First-principles data

crystal; system; functional; remark; result
dissociation of Si3H8* into SiH3SiH2* and SiH3* on the Si-terminated CoSi2(111) slab precovered by PF3 at 1.8 per nm²; supercell area of 1.12 nm²; rev-vdW-DF2; "this method missed its lab check on clean surfaces' barriers; an adsorbed state may be short-lived"; reverse activation energy relative to the separately adsorbed products 2.08 eV
the reaction SiH2I2* → SiH2I* + I* on Ni/Si-terminated NiSi(111) precovered with 5.2 I per nm²; 1.16 nm² cell; rev-vdW-DF2; "this method missed its lab check on clean surfaces' barriers; the layer rearranges into a higher form than its reference, and a lower one may exist; an adsorbed state may be short-lived; the surface itself rearranges"; reverse activation energy relative to the separately adsorbed products 1.25 eV
reaction Al(hfac)* → Al* + hfac* on Al-terminated θ-CuAl2(001) precovered with 8.2 F per nm²; 1.83 nm² cell, hfac: hexafluoroacetylacetonate; optB88-vdW//rev-vdW-DF2; "the same calculation in rev-vdW-DF2 missed its lab check on clean surfaces' barriers; the surface itself rearranges; the layer rearranges into a lower form than its reference; an adsorbed state may be short-lived; the barrier may be too high, as the path starts above the reactants' lowest state; the layer rearranges into a higher form than its reference, and a lower one may exist; may include a further rebuilding of the surface"; reverse activation energy relative to the separately adsorbed products 1.41 eV
elementary step SiH3Cl* → SiH2Cl* + H* on CoSi(100) (Co/Si termination, CH2CHCH2 precoverage 3.4 nm⁻²); supercell area of 1.17 nm²; optB88-vdW//rev-vdW-DF2; "the same calculation in rev-vdW-DF2 missed its lab check on clean surfaces' barriers; the layer rearranges into a higher form than its reference, and a lower one may exist"; "reverse activation energy relative to the separately adsorbed products 0.52 eV; transition-state energy relative to the gas-phase reactant -0.68 eV; difference in gas-referenced transition-state energy between the covered and clean surfaces (covered − clean) 0.44 eV"
reaction CH3CH2I* → CH2CH2I* + H* on Mo(110) with 1.1 toluene per nm² preadsorbed; supercell area of 1.75 nm²; RPBE//rev-vdW-DF2; "an adsorbed state may be short-lived; the path may rise further; only an estimate, as no saddle converged; further bonds break past the saddle; the top lies below the separated reactants or products"; reverse activation energy relative to the separately adsorbed products -0.05 eV
the reaction NH3* → NH2* + H* on Ir(111) precovered with 1.9 (Cp) per nm²; 1.61 nm² cell; optB88-vdW//rev-vdW-DF2; "the same calculation in rev-vdW-DF2 missed its lab check on clean surfaces' barriers; the layer rearranges into a lower form than its reference; the layer has a lower arrangement that the search missed"; reverse activation energy relative to the separately adsorbed products 0.90 eV
reaction Al(CH3)3* → Al(CH3)2* + CH3* on Al/Ni-terminated NiAl(110) precovered with 3.0 (EtCp) per nm²; supercell area of 1.64 nm²; RPBE//rev-vdW-DF2; "the saddle has no imaginary mode on a rigid slab; the layer rearranges into a higher form than its reference, and a lower one may exist"; reverse activation energy relative to the separately adsorbed products 0.51 eV
dissociation of SiH3CH3* into CH3* and SiH3* on the Si-terminated NbSi2(10-12) slab precovered by N(CH3)2 at 3.9 per nm²; supercell area of 1.53 nm²; optB88-vdW//rev-vdW-DF2; "the same calculation in rev-vdW-DF2 missed its lab check on clean surfaces' barriers; the surface itself rearranges; the layer rearranges into a higher form than its reference, and a lower one may exist"; "reverse activation energy relative to the separately adsorbed products 2.32 eV; transition-state energy relative to the gas-phase reactant 1.95 eV"
elementary step H2(ads) + Cl(ads) → HCl(ads) + H(ads) on Al/Co-terminated CoAl(110) at a precoverage of 7.7 Cl nm⁻²; supercell area of 0.91 nm²; optB88-vdW//rev-vdW-DF2; "the same calculation in rev-vdW-DF2 missed its lab check on clean surfaces' barriers; DFT didn't follow the whole path"; reverse activation energy relative to the separately adsorbed products 0.52 eV
H transfer to the surface (Si3H8* → SiH3SiHSiH3* + H*) on the Si-terminated NiSi2(111) slab with a preadsorbed Ni layer of 15.6 atoms nm⁻²; supercell area of 1.15 nm²; rev-vdW-DF2; "this method missed its lab check on clean surfaces' barriers; the surface itself rearranges; an adsorbate has partly split; an adsorbed state may be short-lived; the barrier may be far too high, as the path may not begin at the reactant's lowest pose"; reverse activation energy relative to the separately adsorbed products 0.09 eV
SiCl3OH* → SiCl3* + OH* on silicon-terminated tetragonal WSi2(112) with 12.9 preadsorbed O/nm²; supercell area of 1.24 nm²; rev-vdW-DF2; "this method missed its lab check on clean surfaces' barriers; the surface itself rearranges; the layer rearranges into a higher form than its reference, and a lower one may exist; may include a further rebuilding of the surface; only an estimate, as no saddle converged"; reverse activation energy relative to the separately adsorbed products 1.94 eV
AlH(CH3)2* → AlH(CH3)* + CH3* on F-precovered, Al-terminated RuAl(100) (13.0 F/nm²); supercell area of 1.07 nm²; optB88-vdW//rev-vdW-DF2; "the same calculation in rev-vdW-DF2 missed its lab check on clean surfaces' barriers; a bond is so stretched that an adsorbate may be little more than its pieces; the layer rearranges into a higher form than its reference, and a lower one may exist; the surface itself rearranges; the barrier may be too high, as the path starts above the reactants' lowest state; the saddle has no imaginary mode on a rigid slab; the saddle is mainly another motion than the bond's breaking"; reverse activation energy relative to the separately adsorbed products 2.92 eV
the reaction Si3H8* → SiH3SiHSiH3* + H* on Si-terminated Mo3Si(110) precovered with 7.4 Br per nm²; 1.35 nm² cell; RPBE//rev-vdW-DF2; "the layer rearranges into a higher form than its reference, and a lower one may exist; the saddle has no imaginary mode on a rigid slab"; reverse activation energy relative to the separately adsorbed products 0.36 eV
cleavage of HCHO* into HCO* and H* on the (0001) face of ruthenium predosed with 3.1 Me-amd per square nanometre; 1.59 nm² cell, Me-amd: N,N'-dimethylacetamidinate; RPBE//rev-vdW-DF2; an adsorbed state may be short-lived; reverse activation energy relative to the separately adsorbed products 0.12 eV
elementary step Si2H6(ads) + Br(ads) → SiH3SiH2(ads) + HBr(ads) on Si-terminated TaSi2(10-12) at a precoverage of 7.9 Br nm⁻²; supercell area of 1.53 nm²; r2SCAN+rVV10//rev-vdW-DF2; "the same calculation in rev-vdW-DF2 missed its lab check on clean surfaces' barriers; the surface itself rearranges; an adsorbed state may be short-lived; the layer has a lower arrangement that the search missed; the barrier may be too high, as the path starts above the reactants' lowest state; the layer rearranges into a higher form than its reference, and a lower one may exist; may include a further rebuilding of the surface"; reverse activation energy relative to the separately adsorbed products 1.32 eV
the reaction SiH3CH3* → CH3* + SiH3* on Si-terminated C54-TiSi2(111) precovered with 5.9 I per nm²; 1.36 nm² cell; rev-vdW-DF2; "this method missed its lab check on clean surfaces' barriers; the surface itself rearranges; the layer has a lower arrangement that the search missed; DFT didn't follow the whole path"; reverse activation energy relative to the separately adsorbed products 1.48 eV
the reaction SiH4* → SiH3* + H* on Ru/Si-terminated CsCl-type RuSi(110) precovered with 6.2 CO per nm²; 0.97 nm² cell; r2SCAN+rVV10//rev-vdW-DF2; the same calculation in rev-vdW-DF2 missed its lab check on clean surfaces' barriers; "reverse activation energy relative to the separately adsorbed products 1.06 eV; transition-state energy relative to the gas-phase reactant -0.48 eV; difference in gas-referenced transition-state energy between the covered and clean surfaces (covered − clean) 0.86 eV"
dissociation of adsorbed SiH2Cl2 into adsorbed SiH2Cl and adsorbed Cl on Ni-terminated δ-Ni2Si(100), axes ordered b < a < c, at a CO precoverage of 5.7 nm⁻²; supercell area of 1.05 nm²; r2SCAN+rVV10//rev-vdW-DF2; "the same calculation in rev-vdW-DF2 missed its lab check on clean surfaces' barriers; the layer rearranges into a higher form than its reference, and a lower one may exist; the barrier may be too high, as the path starts above the reactants' lowest state; the saddle has no imaginary mode on a rigid slab; the barrier may be too low, as DFT didn't follow the whole path"; reverse activation energy relative to the separately adsorbed products 1.18 eV
surface reaction CH3CH2I* → CH3CHI* + H* on the (111) face of rhodium at an initial methylcyclopentadienyl (MeCp) coverage of 1.9 nm⁻²; supercell area of 1.57 nm²; optB88-vdW//rev-vdW-DF2; "the same calculation in rev-vdW-DF2 missed its lab check on clean surfaces' barriers; an adsorbed state may be short-lived; only an estimate, as no saddle converged; further bonds break past the saddle; the top lies below the separated reactants or products"; reverse activation energy relative to the separately adsorbed products -0.21 eV
the reaction SiH3CH3* → CH3* + SiH3* on Si-terminated tetragonal MoSi2(112) precovered with 6.5 CH3 per nm²; 1.24 nm² cell; rev-vdW-DF2; "this method missed its lab check on clean surfaces' barriers; the surface itself rearranges; the layer rearranges into a higher form than its reference, and a lower one may exist; the layer has a lower arrangement that the search missed; the barrier may be far too high, as the path may not begin at the reactant's lowest pose; counts from the reactant's rearranged layer; the top may be too high, as its layer is in a higher form than the reactant's; may include a further rebuilding of the surface"; reverse activation energy relative to the separately adsorbed products 2.22 eV
the reaction Ta(N(CH3)2)2* → Ta(N(CH3)2)* + N(CH3)2* on Al-terminated Al3Ta(110) precovered with 17.2 Al per nm²; 1.4 nm² cell; optB88-vdW//rev-vdW-DF2; "the same calculation in rev-vdW-DF2 missed its lab check on clean surfaces' barriers; the surface itself rearranges; an adsorbed state may be short-lived; a lower path, on which other bonds change too, may exist"; reverse activation energy relative to the separately adsorbed products 1.09 eV
Al(CH3)3* dissociation to Al(CH3)2* + CH3* on Rh-precovered RhAl(110) (Al/Rh termination, 15.8 Rh adatoms nm⁻²); supercell area of 1.01 nm²; RPBE//rev-vdW-DF2; "an adsorbed state may be short-lived; only an estimate, as no saddle converged; further bonds break past the saddle"; reverse activation energy relative to the separately adsorbed products 0.02 eV
reaction Si2H6* → 2 SiH3* on Si-terminated PtSi(011) (axes b < a < c) precovered with 15.8 Si per nm²; supercell area of 1.58 nm²; RPBE//rev-vdW-DF2; "the surface itself rearranges; the layer rearranges into a lower form than its reference; the search may have missed a lower arrangement of the layer"; reverse activation energy relative to the separately adsorbed products 2.46 eV
H2* dissociation to 2 H* on Al3Ti(110) (Al-terminated, 8.6 I/nm² precoverage); supercell area of 1.4 nm²; RPBE//rev-vdW-DF2; "the surface itself rearranges; the layer rearranges into a lower form than its reference; an adsorbed state may be short-lived; the layer has a lower arrangement that the search missed; counts from the reactant's rearranged layer; the top may be too high, as its layer is in a higher form than the reactant's; the search may have missed a lower arrangement of the layer; may include a further rebuilding of the surface; a lower path may have been missed; DFT didn't follow the whole path"; reverse activation energy relative to the separately adsorbed products 1.89 eV